When S in P3121 is calculated with r2SCAN (remark: without LO-TO splitting), the highest-frequency Γ mode without LO–TO splitting is 493 cm-1. Experiment gives S (orthorhombic (rhombic), Fddd) a highest zone-centre phonon of 477 cm⁻¹ (100 K, Raman-active Ag internal mode, Raman scattering).

We ran r2SCAN on cubic Mn-Ir-Sn compound MnIr$_{2}$Sn in Fm$\bar{3}$m, #225 (remark: without LO-TO splitting) and found that its highest-frequency Γ mode without LO–TO splitting is 223 cm-1.

When hexagonal Y-Pt-Au-In compound Y$_{3}$Pt$_{2}$AuIn$_{3}$ in P$\bar{6}$2m, #189 is calculated with r2SCAN (remark: without LO-TO splitting), the highest-frequency Γ mode without LO–TO splitting is 180 cm-1.

When CBrN in Pmmn (at 1.5 GPa) is calculated with PET-OMat-S+D3(BJ) (machine-learned potential) (remark: without LO-TO splitting), the highest-frequency Γ mode without LO–TO splitting is 2228 cm-1.

We ran PET-OMat-S (machine-learned potential) on rhombohedral Sc-Rh-Zn-In compound Sc$_{2}$Rh$_{4}$ZnIn in R$\bar{3}$m, #166 (remark: without LO-TO splitting) and found that its highest-frequency Γ mode without LO–TO splitting is 233 cm-1.

When orthorhombic Pd-Ni-Cu-Sn compound PdNiCuSn in Pmmm, #47 (shear strain of +3.6% between the [001] and [010] directions) is calculated with r2SCAN (remark: without LO-TO splitting), the highest-frequency Γ mode without LO–TO splitting is 226 cm-1.

When orthorhombic Fe-Pt-Pd-Ni compound Fe$_{2}$PtPdNi$_{4}$ in Pmm2, #25 is calculated with MACE-MPA-0 (machine-learned potential) (remark: without LO-TO splitting), the highest-frequency Γ mode without LO–TO splitting is 247 cm-1.

We ran optB88-vdW on tetragonal BrCsIRb in P4/mmm, #123 (uniaxially strained by -2% along [100]) (remark: without LO-TO splitting) and found that its highest-frequency Γ mode without LO–TO splitting is 94 cm-1.

We ran PBEsol on Fe4Pt3Ni in Pmmm (remark: without LO-TO splitting) and found that its highest-frequency Γ mode without LO–TO splitting is 256 cm-1.

When ReCoIn in I4mm is calculated with r2SCAN (remark: without LO-TO splitting), the highest-frequency Γ mode without LO–TO splitting is 264 cm-1.

When AlB2-type B$_{2}$Cr is calculated with PET-OMat-S (machine-learned potential) (remark: without LO-TO splitting), the highest-frequency Γ mode without LO–TO splitting is 903 cm-1.

When orthorhombic Lu$_{3}$NbO$_{7}$ (lutetium niobium oxide) in Pnma, #62 is calculated with MACE-MPA-0+D3(BJ) (machine-learned potential) (remark: without LO-TO splitting), the highest-frequency Γ mode without LO–TO splitting is 894 cm-1.

When orthorhombic BaSrZr$_{2}$O$_{6}$ (barium strontium zirconium oxide) in Amm2, #38 is calculated with MACE-MPA-0 (machine-learned potential) (remark: without LO-TO splitting), the highest-frequency Γ mode without LO–TO splitting is 748 cm-1.

We ran PBEsol on LaRhGa4Si2 in P4/mmm (remark: without LO-TO splitting) and found that its highest-frequency Γ mode without LO–TO splitting is 452 cm-1.

When In2GaAlSb4 in P3m1 is calculated with r2SCAN+D3(BJ) (remark: without LO-TO splitting), the highest-frequency Γ mode without LO–TO splitting is 317 cm-1.

When rhombohedral V-Nb-Mo-Al compound VNb$_{3}$Mo$_{3}$Al in R3, #146 is calculated with MACE-MPA-0 (machine-learned potential) (remark: without LO-TO splitting), the highest-frequency Γ mode without LO–TO splitting is 301 cm-1.

We ran PET-OMAD-S (machine-learned potential) on tetragonal HfNb$_{2}$N (hafnium niobium nitride) in P4/nmm, #129 (remark: without LO-TO splitting) and found that its highest-frequency Γ mode without LO–TO splitting is 527 cm-1.

We ran PET-OMAD-S (machine-learned potential) on tetragonal YLuP (yttrium lutetium phosphide) in P4/nmm, #129 (remark: without LO-TO splitting) and found that its highest-frequency Γ mode without LO–TO splitting is 247 cm-1.

When Fe3Au2 in P4/mmm is calculated with PBEsol (remark: without LO-TO splitting), the highest-frequency Γ mode without LO–TO splitting is 265 cm-1.

When orthorhombic AsGa$_{6}$Sb$_{5}$ in Pmm2, #25 is calculated with PET-OMat-S (machine-learned potential) (remark: without LO-TO splitting), the highest-frequency Γ mode without LO–TO splitting is 233 cm-1.

When tetragonal RbMgAgTe$_{2}$ (rubidium magnesium silver telluride) in I$\bar{4}$m2, #119 is calculated with PET-MAD-S 1.6 (machine-learned potential) (remark: without LO-TO splitting), the highest-frequency Γ mode without LO–TO splitting is 246 cm-1.

When NiAl3 in Pmmm (-1.6% biaxial strain in the (001) plane) is calculated with vdW-DF (remark: without LO-TO splitting), the highest-frequency Γ mode without LO–TO splitting is 338 cm-1.

We ran MACE-MPA-0 (machine-learned potential) on rhombohedral CaLa$_{2}$RhO$_{6}$ (calcium lanthanum rhodium oxide) in R$\bar{3}$, #148 (remark: without LO-TO splitting) and found that its highest-frequency Γ mode without LO–TO splitting is 575 cm-1.

When CeCo2Ga2 in I4/mmm is calculated with PBEsol (remark: without LO-TO splitting), the highest-frequency Γ mode without LO–TO splitting is 295 cm-1.